Simulation summary

wurtzite AlN with O on 6.25% of the anion sites and compensating vacancies on 2.08% of the cation sites, (0001) film at 0% biaxial strain, Al47N45O3 cell, uniform polarization reversal through the layered hexagonal structure; r2SCAN meta-GGA (remark: the same calculation in r2SCAN+rVV10 missed its lab check; real films switch at far lower fields); forward intrinsic coercive field (maximum-slope estimate from the switching path): 38.9 MV/cm; intrinsic coercive field from the maximum slope of the switching path, backward: 38.9 MV/cm
reaction 28/5 CuAl(s) + [CuCl]4(g) → 16/15 Cu9Al4(s) + 4/3 AlCl3(s); r2SCAN+rVV10//rev-vdW-DF2 (remark: this method missed its lab check, putting depositions too far uphill); electronic contribution to the reaction energy: -7.50 eV; Gibbs free energy change at 200 °C for gaseous reactants and products each at 1 bar: -6.22 eV; Gibbs free energy change at 300 °C for gaseous reactants and products each at 1 bar: -5.97 eV; Gibbs free energy change at 400 °C for gaseous reactants and products each at 1 bar: -5.73 eV
alpha-quartz SiO2 in P3221, (Ge_Si–Na_i) defect complex, M_tot = 0 μ_B at q = +1, M_tot = 1 μ_B at q = 0, metastable state at q = 0; HSE06 hybrid DFT (remark: one charge is never the lowest (negative U)); E(+1/0) - E_VBM: 6.08 eV; E_CBM - E(+1/0): 1.74 eV
a-InGaZnO (In:Ga:Zn = 4:1:1), O atom (bonded to 4 In; 3.27 Å from the defect) at interstitial H (charge -1; as H on metal; nearest metals In at 1.8 Å, In at 2.1 Å, Zn at 3.0 Å, In at 3.1 Å and In at 3.4 Å); HSE06 on r2SCAN geometries (remark: such values missed their lab check; a learned potential made the glass; usually not the lowest form at this charge); NQCC C_Q for ¹⁷O: 2.49 MHz
amorphous SiOCN with 11% H (modelled as Si40O40N18C10H14), reaction Si-N + CH3OH → Si-OCH3 + H-N of one molecule with one Si-N bond, at one 1.72 Å bond picked as typical, with the attacked Si bonded to 2 O and 2 N, and the leaving N to 3 Si at angles of 122° and 127° to the bond; r2SCAN+rVV10 (remark: this method missed its lab check on reaction energies; the glass is a bond-switching model; other bonds change too; the attacked bond doesn't fully break); overall reaction energy from the free gas molecule and guest-free glass to the product (negative if downhill): 0.96 eV
Sn-segregated Mo(110)/Ru(0001) coincidence interface, solute at the most open Mo position (substitutional), 1.05 nm² per solute, 15:16 matched surface cells, 24.7° in-plane twist, 3% and 0.9% strain on Ru; r2SCAN meta-GGA (remark: not checked against measurements; an idealized interface, with no sites tried inside the Ru); energy of the segregated solute minus that of the solute on a substitutional site in bulk Mo: -0.40 eV
gaseous As(OEt), name: ethoxoarsenic; G0W0@ωB97X-D3(BJ)//ωB97X-D3(BJ) (remark: not checked against measurements); binding energy of occupied level 13 counted down from the HOMO, degenerate levels counted once: 18.2 eV; binding energy of occupied level 14 counted down from the HOMO, degenerate levels counted once: 19.3 eV; binding energy of occupied level 15 counted down from the HOMO, degenerate levels counted once: 20.7 eV; binding energy of occupied level 16 counted down from the HOMO, degenerate levels counted once: 20.8 eV; binding energy of occupied level 17 counted down from the HOMO, degenerate levels counted once: 24.4 eV; binding energy of occupied level 18 counted down from the HOMO, degenerate levels counted once: 31.0 eV
unsupported 6-cation-layer HfO2 (110) slab cleaved from the tetragonal P42/nmc phase, Miller indices referred to a 3.6 × 3.6 × 5.2 Å cell, 1 NH3 adsorbed per 26 Å² surface cell on each side; LDA on r2SCAN+rVV10 geometries (remark: not checked against measurements; it may have no barrier to the lower form; only metastable); surface formation energy (mean of both faces, relative to the crystal and free NH3 at 0 K): 1.12 J/m2; E_form from bulk monoclinic P21/c and free molecular NH3 at 0 K: 416.7 meV per cation
bare TiN(100), ordered monolayer of the alcohol C12H26O (R-OH → RO* + ½ H2, R = dodecyl), 4.48 molecules per nm², 2 per cell; rev-vdW-DF2 (remark: this kind of calculation missed its lab check; such changes were mostly too negative); work function change upon coating: 0.09 eV
gaseous disilazane; binary-encounter-Bethe (BEB) theory on G0W0 levels//ωB97X-D3(BJ) (remark: not checked against measurements); Maxwellian-averaged ionization rate coefficient at an electron temperature of 2 eV: 2.2e-16 m³/s; Maxwellian-averaged ionization rate coefficient at an electron temperature of 3 eV: 2.1e-15 m³/s; Maxwellian-averaged ionization rate coefficient at an electron temperature of 5 eV: 1.5e-14 m³/s; Maxwellian-averaged ionization rate coefficient at an electron temperature of 10 eV: 8.1e-14 m³/s
amorphous indium gallium oxide with an atomic In:Ga ratio of 1:1, O atom (bonded to 2 In and 1 Ga at 1.83 to 2.14 Å), quenched, defect-free, sample ID 7; r2SCAN with semicore states (remark: such values missed their lab check; a learned potential made the glass); NQCC C_Q for ¹⁷O: 4.26 MHz
bare tetragonal SrTiO3(001), SrO-ended, ordered monolayer of the alcohol C8H18O (R-OH → RO* + H*, R = octyl, H* on a surface anion), 3.3 molecules per nm², 1 per cell; rev-vdW-DF2 (remark: this kind of calculation missed its lab check; such tilts were far too large); tilt angle of the tails relative to the surface normal: 55 °
amorphous In-Ga-Zn oxide (In:Ga:Zn = 10:1:1), O atom (bonded to 2 In, 1 Ga and 1 Zn; 3.03 Å from the defect) at an O vacancy holding one H (charge -1; as H on metal; the missing O was bonded to 3 In and 1 Ga; nearest metals In at 1.8 Å, Ga at 1.9 Å, In at 2.4 Å, In at 2.8 Å and In at 3.4 Å); r2SCAN meta-GGA (remark: such values missed their lab check; a learned potential made the glass; it may ionize in a larger cell; metals trap two of the electrons, and in HSE06 such forms are almost never as stable as charge +1); NQCC C_Q for ¹⁷O: 3.17 MHz; EFG asymmetry parameter η: 0.68
reaction Rh(acac)(cod)* → Rh(cyclo[CCH2CH2CHCHCH2CH2CH])(acac)* + H* on Rh(211), acac: acetylacetonate, cod: 1,5-cyclooctadiene; r2SCAN+rVV10//rev-vdW-DF2 (remark: this method puts whole depositions too far uphill; an adsorbate's ring lies on the surface, and has nearly left its metal; the slab's lower magnetic state isn't used); energy change of the surface reaction, each species adsorbed on its own: -0.45 eV
O_i near the m-HfO2(001)/a-SiO2 interface, 2.1 Å into the monoclinic HfO2 from interface 1, bonded to 1 O at charge +2, bonded to 1 Hf + 2 Si at charge -2; HISS (remark: one site in one model; a metastable level in HSE06; includes a wider rearrangement of the stack; the defect moves or rebonds away from this site; not converged with the cell's size; its depth differs with its charge; the same calculation in HSE06 missed its lab check); ε(+1/0) − E_VBM (monoclinic HfO2): 1.68 eV
Y at the Σ13 (320)[001] symmetric tilt grain boundary in fcc Cu, one solute atom per 0.69 nm²; RPBE (remark: the same calculation in r2SCAN missed its lab check); solute segregation energy to the lowest-energy site from a substitutional site in bulk Cu (negative if bound): -1.56 eV